Within vdW-DF-cx, BaSiF6 in Fm-3m (+1.5% biaxial strain in the (001) plane) is found to have an E(ε) − E(0) of 3.655 meV atom⁻¹ and a mean in-plane normal stress in the tension-positive convention of 1.807 GPa.
In experiments on unstrained Sr4Ti3O10 (Ruddlesden-Popper n=3, I4/mmm), a = 3.9 Å. Within DFT-r2SCAN, tetragonal Sr4Ti3O10 in I4/mmm ((001) biaxial strain, ε = +1%) is found to have a unit-cell parameter a of 3.944 angstrom, a c-axis lattice parameter of 27.96 angstrom, a density of 4.994 g cm⁻³, an average nearest-neighbour interatomic distance of 2.108 angstrom, a d_min(Ti–first shell) of 1.933 angstrom and a maximum distance from Ti to its first-shell neighbors of 1.979 angstrom.
Within M06, tetragonal ordered Ga0.4Al0.6P in I-4m2 is found to have a calculated band gap Eg of 3.01 eV.
rhombohedral SrSnTe2 in R-3m was studied in DFT (LDA), where its electron band mass equals 0.19 m_e.